First-principles data

crystal, space group, functional, computed band gap [eV]
PdSCl, C2/m, HSE06, 1.6